Ga5IrY in No. 123 | r²SCAN | unscreened free-carrier plasma energy ħω_p 5.07 eV | minimum unscreened plasma energy over polarizations 4.41 eV | lowest plasmon energy 14.65 eV | absorptance averaged over the solar spectrum in the opaque limit 40 % | T_vis of a 10 nm film 22 % | width of the hyperbolic region 0.00 eV
Ca2PtGa3 in P63/mmc | r²SCAN | unscreened free-carrier plasma energy ħω_p 3.60 eV | minimum unscreened plasma energy over polarizations 2.99 eV | lowest plasmon energy 13.76 eV | Q_LSP (−ε′/ε″) at 633 nm 0.13 | absorptance averaged over the solar spectrum in the opaque limit 43 % | T_vis of a 10 nm film 23 %
Ti3HfN2 in No. 12 | r²SCAN | unscreened free-carrier plasma energy ħω_p 2.45 eV | minimum unscreened plasma energy over polarizations 1.70 eV | lowest plasmon energy 16.16 eV | absorptance averaged over the solar spectrum in the opaque limit 46 % | T_vis of a 10 nm film 24 % | width of the hyperbolic region 0.00 eV
AlSrSi in No. 187 | r²SCAN | unscreened free-carrier plasma energy ħω_p 3.73 eV | minimum unscreened plasma energy over polarizations 2.78 eV | lowest plasmon energy 12.65 eV | absorptance averaged over the solar spectrum in the opaque limit 59 % | T_vis of a 10 nm film 41 % | width of the hyperbolic region 0.09 eV
MgAu3Zn2 in Cmmm | r²SCAN | unscreened free-carrier plasma energy ħω_p 7.89 eV | minimum unscreened plasma energy over polarizations 7.62 eV | Q_LSP (−ε′/ε″) at 633 nm 0.75 | absorptance averaged over the solar spectrum in the opaque limit 19 % | T_vis of a 10 nm film 17 % | width of the hyperbolic region 0.00 eV
Bi3Ga3La10 in No. 189 | r²SCAN | unscreened free-carrier plasma energy ħω_p 1.60 eV | minimum unscreened plasma energy over polarizations 1.19 eV | lowest plasmon energy 12.03 eV | absorptance averaged over the solar spectrum in the opaque limit 49 % | T_vis of a 10 nm film 31 % | width of the hyperbolic region 0.00 eV
Au3Pd3Hf2 in No. 155 | r²SCAN | unscreened free-carrier plasma energy ħω_p 4.07 eV | lowest plasmon energy 0.92 eV | width of the transparency window above the plasmon 0.00 eV | absorptance averaged over the solar spectrum in the opaque limit 50 % | T_vis of a 10 nm film 17 % | width of the hyperbolic region 0.00 eV
Sc8As3SeS4 in R-3m | r²SCAN | unscreened free-carrier plasma energy ħω_p 4.22 eV | lowest plasmon energy 18.57 eV | absorptance averaged over the solar spectrum in the opaque limit 52 % | T_vis of a 10 nm film 60 % | width of the hyperbolic region 0.00 eV | average imaginary part of the interband relative permittivity (800–2500 nm) 7.5
Al8Ni4Ca in No. 139 | r²SCAN | unscreened free-carrier plasma energy ħω_p 4.15 eV | minimum unscreened plasma energy over polarizations 3.61 eV | lowest plasmon energy 16.56 eV | absorptance averaged over the solar spectrum in the opaque limit 41 % | T_vis of a 10 nm film 27 % | width of the hyperbolic region 0.00 eV
Co5Ga3 in Cmmm | r²SCAN | unscreened free-carrier plasma energy ħω_p 4.84 eV | minimum unscreened plasma energy over polarizations 4.54 eV | lowest plasmon energy 18.26 eV | Q_LSP (−ε′/ε″) at 633 nm 0.35 | absorptance averaged over the solar spectrum in the opaque limit 40 % | T_vis of a 10 nm film 32 %
CaAsO3 in Cmcm | r²SCAN | unscreened free-carrier plasma energy ħω_p 3.93 eV | minimum unscreened plasma energy over polarizations 0.19 eV | lowest plasmon energy 3.40 eV | onset of interband transitions 4.05 eV | width of the transparency window above the plasmon 0.66 eV | Q_LSP (−ε′/ε″) at 633 nm 1.8
Au3GeBi2 in No. 44 | r²SCAN | unscreened free-carrier plasma energy ħω_p 6.13 eV | minimum unscreened plasma energy over polarizations 5.18 eV | lowest plasmon energy 11.11 eV | Q_LSP (−ε′/ε″) at 633 nm 0.68 | absorptance averaged over the solar spectrum in the opaque limit 25 % | T_vis of a 10 nm film 15 %